{"compound": "monoclinic NaLaNb4O12", "space_group": "No. 3", "method": "HSE06 hybrid DFT", "calculated bandgap energy [eV]": 3.92}
{"compound": "β-vanadium(V) oxide", "space_group": "No. 11", "lab value": "V2O5 (orthorhombic, Pmmn): formation enthalpy = -1551 kJ/mol (298 K)", "method": "r2SCAN meta-GGA", "formation energy [eV/atom]": -2.45}